First-principles data

CsInBr2 (space group C2/c, #15), V(Br)^{0}, 32-atom cell | DFT-r2SCAN | average displacement of first-nearest-neighbor atoms away from the defect site: -0.322 Å | max. displacement of host atoms: 1.309 Å
CdZn7Se2Te6 (space group Pmm2, #25), V(Zn)^{0} (site 4 of 5), 32-atom cell | DFT-r2SCAN | average displacement of first-nearest-neighbor atoms away from the defect site: -0.062 Å | max. displacement of host atoms: 0.141 Å
SrLa4Te5 (space group I4/mmm, #139), V(Te)^{0} (next to 5 La and 1 Sr), 30-atom cell | DFT-r2SCAN | average displacement of first-nearest-neighbor atoms away from the defect site: -0.029 Å | max. displacement of host atoms: 0.150 Å
BaMnPtO6 (space group P312, #149), V(Ba)^{0}, 54-atom cell | DFT-r2SCAN | average displacement of first-nearest-neighbor atoms away from the defect site: 0.028 Å | max. displacement of host atoms: 0.078 Å